Relaxed structures from a DFT study of the etch step (*O)3SiF + HF(g) + H2O(g) → (*O)2SiF2 + *OH + H2O(g) (HF breaking the Si-O back bond, with H2O as the proton's relay) on α-cristobalite SiO2(101) with 4.9 NH2 per nm²

They can include metastable forms, forms that only their symmetry keeps from distorting, and reference structures, such as a clean host or a free molecule. Many lattices were held, and may come from another functional. Learned potentials proposed many of the starting structures, and made any amorphous part.

A slab (2 F, 25 H, 7 N, 57 O and 32 Si atoms), relaxed in r2SCAN+rVV10 with the first 40 atoms held:
123
Lattice="12.8567 0 0 -2.0524 12.6918 0 0 0 22.5" pbc="T T F"
H 7.08 2.814 6
H 3.353 5.987 6
H -0.375 9.16 6
H 8.755 12.333 6
H 1.73 0.184 6.474
H 10.859 3.357 6.474
H 7.132 6.53 6.474
H 3.405 9.703 6.474
O 5.86 1.102 7.332
O 2.133 4.275 7.332
O 11.262 7.448 7.332
O 7.535 10.621 7.332
Si 6.589 2.542 7.355
Si 2.862 5.715 7.355
Si -0.866 8.888 7.355
Si 8.264 12.061 7.355
Si 2.254 0.295 7.843
O 9.267 0.518 7.774
Si 11.383 3.467 7.843
O 5.539 3.691 7.774
Si 7.656 6.64 7.843
O 1.812 6.864 7.774
Si 3.929 9.813 7.843
O 10.941 10.037 7.774
O 0 2.816 7.898
O 9.129 5.989 7.898
O 5.402 9.162 7.898
O 1.675 12.335 7.898
Si 5.232 0.017 8.345
O 2.383 1.84 8.29
Si 1.505 3.19 8.345
O 11.512 5.013 8.29
Si 10.634 6.363 8.345
O 7.785 8.186 8.29
Si 6.907 9.536 8.345
O 4.058 11.358 8.29
O 7.806 2.577 8.414
O 4.078 5.75 8.414
O 0.351 8.923 8.414
O 9.481 12.096 8.414
Si 9.107 1.721 8.847
O 10.411 2.674 8.867
Si 5.377 4.892 8.851
O 6.68 5.848 8.867
Si 1.648 8.064 8.853
O 2.954 9.019 8.867
Si 10.778 11.238 8.85
O -0.772 12.192 8.868
O 5.244 0.649 9.837
O 1.543 3.841 9.815
O 10.676 7.001 9.822
O 6.936 10.17 9.829
O 8.921 1.138 10.342
O 5.18 4.311 10.346
O 10.565 10.665 10.345
O 1.445 7.491 10.351
Si 4.676 0.373 11.32
O 0.244 2.14 11.327
Si 0.966 3.586 11.293
O 9.339 5.325 11.334
Si 10.097 6.749 11.304
O 5.604 8.467 11.32
Si 6.379 9.883 11.311
O 1.883 11.632 11.329
O -0.09 4.748 11.659
O 9.067 7.94 11.662
O 5.325 11.047 11.715
Si 9.528 1.322 11.834
O 3.628 1.523 11.759
Si 5.792 4.46 11.84
Si -1.685 10.809 11.838
O 10.999 0.668 11.944
O 7.263 3.817 11.915
O 3.516 6.981 11.927
Si 2.037 7.621 11.852
O -0.211 10.154 11.901
O 9.636 2.865 12.276
O 2.199 3.65 12.337
O 5.895 6.009 12.297
O 2.154 9.167 12.324
O -1.551 12.359 12.291
O 5.908 0.422 12.378
Si 12.518 1.052 12.376
Si 8.766 4.233 12.392
O 11.313 6.792 12.369
Si 5.031 7.372 12.368
O 7.58 9.936 12.382
Si 1.294 10.54 12.376
Si 5.18 12.278 12.736
O 8.534 0.51 12.826
Si 3.471 2.761 12.798
Si -0.268 5.89 12.804
Si 8.887 9.071 12.814
O 4.799 3.673 12.851
O 1.063 6.819 12.869
O 10.197 10.026 12.867
N -0.119 1.694 13.943
N 5.214 8.01 13.942
N 1.454 11.188 13.939
N 8.945 4.865 13.958
H -0.311 2.686 14.075
H 8.779 5.86 14.089
H 4.849 8.938 14.122
H 1.079 12.107 14.133
F 4.967 11.67 14.197
N -0.531 5.154 14.318
N 8.64 8.359 14.337
N 3.208 2.134 14.384
H 2.252 1.781 14.478
H 11.345 4.994 14.54
H 7.671 8.261 14.621
H 12.352 1.174 14.72
H 8.499 4.329 14.696
H 4.993 7.402 14.72
H 1.341 10.585 14.741
H 4.689 1.248 15.07
H 3.327 2.839 15.106
H -0.036 5.514 15.12
H 9.227 8.63 15.11
H 5.792 0.156 15.203
F 7.285 2.718 15.189
H 6.589 2.047 15.334
O 5.508 1.005 15.566

A slab (2 F, 25 H, 7 N, 57 O and 32 Si atoms), relaxed in r2SCAN+rVV10 with the first 40 atoms held:
123
Lattice="12.8567 0 0 -2.0524 12.6918 0 0 0 22.5" pbc="T T F"
H 7.08 2.814 6
H 3.353 5.987 6
H -0.375 9.16 6
H 8.755 12.333 6
H 1.73 0.184 6.474
H 10.859 3.357 6.474
H 7.132 6.53 6.474
H 3.405 9.703 6.474
O 5.86 1.102 7.332
O 2.133 4.275 7.332
O 11.262 7.448 7.332
O 7.535 10.621 7.332
Si 6.589 2.542 7.355
Si 2.862 5.715 7.355
Si -0.866 8.888 7.355
Si 8.264 12.061 7.355
Si 2.254 0.295 7.843
O 9.267 0.518 7.774
Si 11.383 3.467 7.843
O 5.539 3.691 7.774
Si 7.656 6.64 7.843
O 1.812 6.864 7.774
Si 3.929 9.813 7.843
O 10.941 10.037 7.774
O 0 2.816 7.898
O 9.129 5.989 7.898
O 5.402 9.162 7.898
O 1.675 12.335 7.898
Si 5.232 0.017 8.345
O 2.383 1.84 8.29
Si 1.505 3.19 8.345
O 11.512 5.013 8.29
Si 10.634 6.363 8.345
O 7.785 8.186 8.29
Si 6.907 9.536 8.345
O 4.058 11.358 8.29
O 7.806 2.577 8.414
O 4.078 5.75 8.414
O 0.351 8.923 8.414
O 9.481 12.096 8.414
Si 5.379 4.894 8.846
Si 10.773 11.24 8.844
Si 9.106 1.716 8.854
O 10.409 2.676 8.865
O 6.682 5.846 8.868
Si 1.65 8.065 8.85
O 2.95 9.023 8.869
O -0.772 12.188 8.87
O 5.237 0.629 9.846
O 1.551 3.852 9.81
O 10.686 7.003 9.821
O 6.93 10.182 9.819
O 8.93 1.134 10.345
O 5.189 4.309 10.343
O 1.46 7.483 10.35
O 10.529 10.669 10.336
Si 4.716 0.35 11.345
O 0.353 2.104 11.34
Si 1.004 3.581 11.294
O 9.395 5.286 11.322
Si 10.114 6.733 11.302
Si 6.341 10.022 11.318
O 5.544 8.597 11.358
O 1.827 11.65 11.364
O -0.077 4.711 11.682
O 9.06 7.896 11.665
O 5.397 11.253 11.685
Si 9.551 1.247 11.837
O 3.687 1.545 11.775
Si 5.826 4.517 11.817
Si 2.062 7.611 11.846
O -0.246 10.093 11.835
Si -1.716 10.771 11.82
O 11.068 0.673 11.872
O 7.285 3.848 11.921
O 3.542 6.989 11.946
O 5.936 6.077 12.22
O 9.635 2.806 12.292
O 2.251 3.69 12.322
O 2.154 9.168 12.312
Si 1.242 10.496 12.318
O -1.521 12.306 12.322
O 5.882 0.341 12.433
Si 12.567 1.022 12.359
Si 8.812 4.194 12.368
O 11.337 6.78 12.361
Si 5.056 7.437 12.363
O 7.589 9.948 12.354
Si 3.531 2.81 12.761
Si -0.247 5.88 12.802
Si 8.853 9.05 12.793
O 8.675 0.395 12.863
O 4.842 3.742 12.861
O 1.085 6.808 12.862
O 10.19 9.982 12.862
Si 5.189 12.3 13.018
N -0.083 1.663 13.938
N 9.014 4.839 13.937
N 5.253 8.004 13.958
F 4.957 11.028 14.029
N 1.198 11.073 13.971
H -0.294 2.654 14.056
H 8.799 5.823 14.083
H 5.037 8.98 14.136
H 0.338 11.594 14.14
N -0.5 5.154 14.327
N 8.601 8.322 14.316
H 2.245 1.921 14.449
N 3.223 2.227 14.384
F 6.99 0.575 14.503
H 11.373 4.994 14.537
H 7.619 8.207 14.552
H 1.205 10.299 14.63
H 12.34 1.15 14.696
H 8.675 4.289 14.715
H 4.962 7.422 14.73
H 2.243 12.162 14.687
H 5.68 0.389 14.938
H 4.124 1.094 14.868
H 3.334 2.973 15.066
H -0.031 5.553 15.127
H 9.114 8.685 15.106
O 4.684 0.256 15.214

A slab (2 F, 25 H, 7 N, 57 O and 32 Si atoms), relaxed in r2SCAN+rVV10 with the first 40 atoms held:
123
Lattice="12.8567 0 0 -2.0524 12.6918 0 0 0 22.5" pbc="T T F"
H 7.08 2.814 6
H 3.353 5.987 6
H -0.375 9.16 6
H 8.755 12.333 6
H 1.73 0.184 6.474
H 10.859 3.357 6.474
H 7.132 6.53 6.474
H 3.405 9.703 6.474
O 5.86 1.102 7.332
O 2.133 4.275 7.332
O 11.262 7.448 7.332
O 7.535 10.621 7.332
Si 6.589 2.542 7.355
Si 2.862 5.715 7.355
Si -0.866 8.888 7.355
Si 8.264 12.061 7.355
Si 2.254 0.295 7.843
O 9.267 0.518 7.774
Si 11.383 3.467 7.843
O 5.539 3.691 7.774
Si 7.656 6.64 7.843
O 1.812 6.864 7.774
Si 3.929 9.813 7.843
O 10.941 10.037 7.774
O 0 2.816 7.898
O 9.129 5.989 7.898
O 5.402 9.162 7.898
O 1.675 12.335 7.898
Si 5.232 0.017 8.345
O 2.383 1.84 8.29
Si 1.505 3.19 8.345
O 11.512 5.013 8.29
Si 10.634 6.363 8.345
O 7.785 8.186 8.29
Si 6.907 9.536 8.345
O 4.058 11.358 8.29
O 7.806 2.577 8.414
O 4.078 5.75 8.414
O 0.351 8.923 8.414
O 9.481 12.096 8.414
Si 5.379 4.894 8.846
Si 10.773 11.24 8.843
Si 9.106 1.716 8.855
O 10.41 2.676 8.865
O 6.682 5.846 8.868
Si 1.65 8.065 8.85
O 2.95 9.023 8.869
O -0.772 12.188 8.871
O 5.237 0.629 9.846
O 1.551 3.851 9.811
O 10.686 7.003 9.822
O 6.931 10.181 9.819
O 8.93 1.134 10.346
O 5.189 4.308 10.342
O 10.525 10.669 10.335
O 1.461 7.485 10.351
Si 4.716 0.348 11.344
O 0.352 2.102 11.34
Si 1.004 3.579 11.294
O 9.396 5.284 11.322
Si 10.114 6.731 11.302
Si 6.341 10.021 11.317
O 5.545 8.595 11.358
O 1.827 11.647 11.36
O -0.078 4.708 11.684
O 9.058 7.893 11.666
O 5.396 11.251 11.684
Si 9.55 1.246 11.838
O 3.686 1.542 11.776
Si 5.825 4.515 11.816
Si 2.061 7.613 11.848
O -0.248 10.09 11.826
Si -1.718 10.769 11.818
O 11.067 0.671 11.876
O 7.284 3.847 11.921
O 3.541 6.991 11.95
O 5.935 6.075 12.219
O 9.635 2.805 12.294
O 2.25 3.686 12.323
O 2.149 9.169 12.317
Si 1.238 10.497 12.314
O -1.522 12.304 12.322
O 5.88 0.337 12.435
Si 12.567 1.02 12.359
Si 8.811 4.193 12.369
O 11.337 6.779 12.361
Si 5.057 7.436 12.364
O 7.59 9.948 12.353
Si 3.531 2.808 12.762
Si -0.248 5.879 12.803
Si 8.853 9.049 12.793
O 8.673 0.393 12.864
O 4.842 3.739 12.86
O 1.084 6.807 12.862
O 10.19 9.98 12.862
Si 5.188 12.296 13.019
N -0.082 1.662 13.938
N 9.013 4.84 13.936
N 5.261 8 13.959
F 4.961 11.021 14.027
N 1.179 11.084 13.963
H -0.291 2.653 14.055
H 8.8 5.825 14.081
H 5.042 8.974 14.14
H 0.326 11.623 14.11
N -0.499 5.155 14.329
N 8.6 8.321 14.316
N 3.224 2.226 14.386
F 6.988 0.566 14.506
H 2.245 1.923 14.453
H 11.374 4.994 14.539
H 7.617 8.203 14.548
H 1.155 10.314 14.627
H 12.34 1.15 14.696
H 8.673 4.292 14.716
H 4.968 7.415 14.728
H 2.232 12.156 14.688
H 5.674 0.377 14.94
H 4.123 1.088 14.869
H 3.339 2.971 15.068
H -0.032 5.559 15.127
H 9.107 8.69 15.108
O 4.679 0.248 15.216

A slab (2 F, 25 H, 7 N, 57 O and 32 Si atoms), relaxed in r2SCAN+rVV10 with the first 40 atoms held:
123
Lattice="12.8567 0 0 -2.0524 12.6918 0 0 0 22.5" pbc="T T F"
H 7.08 2.814 6
H 3.353 5.987 6
H -0.375 9.16 6
H 8.755 12.333 6
H 1.73 0.184 6.474
H 10.859 3.357 6.474
H 7.132 6.53 6.474
H 3.405 9.703 6.474
O 5.86 1.102 7.332
O 2.133 4.275 7.332
O 11.262 7.448 7.332
O 7.535 10.621 7.332
Si 6.589 2.542 7.355
Si 2.862 5.715 7.355
Si -0.866 8.888 7.355
Si 8.264 12.061 7.355
Si 2.254 0.295 7.843
O 9.267 0.518 7.774
Si 11.383 3.467 7.843
O 5.539 3.691 7.774
Si 7.656 6.64 7.843
O 1.812 6.864 7.774
Si 3.929 9.813 7.843
O 10.941 10.037 7.774
O 0 2.816 7.898
O 9.129 5.989 7.898
O 5.402 9.162 7.898
O 1.675 12.335 7.898
Si 5.232 0.017 8.345
O 2.383 1.84 8.29
Si 1.505 3.19 8.345
O 11.512 5.013 8.29
Si 10.634 6.363 8.345
O 7.785 8.186 8.29
Si 6.907 9.536 8.345
O 4.058 11.358 8.29
O 7.806 2.577 8.414
O 4.078 5.75 8.414
O 0.351 8.923 8.414
O 9.481 12.096 8.414
Si 9.105 1.719 8.847
Si 10.775 11.239 8.847
O 10.41 2.674 8.867
Si 5.376 4.891 8.852
O 6.68 5.846 8.868
Si 1.65 8.063 8.855
O 2.95 9.026 8.869
O -0.769 12.187 8.871
O 1.577 3.864 9.803
O 10.691 6.999 9.824
O 6.878 10.186 9.824
O 5.264 0.622 9.852
O 8.904 1.136 10.337
O 5.19 4.283 10.34
O 10.542 10.669 10.339
O 1.468 7.488 10.356
Si 4.72 0.34 11.327
O 0.509 2.058 11.334
Si 1.089 3.563 11.304
O 9.418 5.238 11.287
Si 10.135 6.688 11.303
Si 6.36 9.959 11.341
O 5.598 8.527 11.394
O 2.01 11.581 11.434
O 11.168 0.713 11.66
O -0.037 4.641 11.713
O 9.072 7.834 11.696
Si 9.65 1.239 11.771
Si 5.839 4.436 11.818
O -0.175 10.129 11.763
Si -1.666 10.758 11.814
O 5.369 11.161 11.796
O 3.763 1.504 11.853
O 7.315 3.785 11.868
O 3.557 6.962 11.927
Si 2.071 7.578 11.858
O 5.928 5.99 12.247
Si 12.618 1.016 12.318
O 9.661 2.771 12.298
O 2.344 3.696 12.31
Si 8.83 4.159 12.343
O 7.652 9.936 12.316
O -1.508 12.284 12.346
O 6.06 0.426 12.386
O 11.355 6.708 12.361
Si 5.069 7.363 12.386
O 2.154 9.117 12.375
Si 1.284 10.472 12.379
O 8.894 0.289 12.819
Si -0.226 5.821 12.823
Si 8.902 9.024 12.793
O 10.259 9.924 12.84
Si 3.531 2.769 12.894
O 4.943 3.578 12.869
O 1.106 6.746 12.856
H 5.981 1.185 12.993
Si 5.464 12.187 13.122
N -0.212 1.674 13.887
N 8.994 4.824 13.903
H 12.42 2.661 14.001
H 8.776 5.808 14.04
N 5.266 7.913 13.983
N 1.221 11.099 13.974
H 0.592 11.892 14.079
H 5.072 8.886 14.19
F 5.506 10.971 14.193
N 8.633 8.345 14.331
F 7.101 0.526 14.396
N -0.501 5.143 14.354
N 3.13 2.297 14.451
H 12.242 1.14 14.645
H 2.146 2.124 14.624
H 11.387 5.073 14.644
H 7.653 8.209 14.564
H 8.666 4.282 14.691
H 4.97 7.319 14.745
H 1.001 10.42 14.695
H 3.727 1.695 15.019
H 0.118 5.346 15.123
H 9.134 8.732 15.118
H 2.416 12.167 15.159
H 5.684 0.27 15.631
O 4.736 0.168 15.789
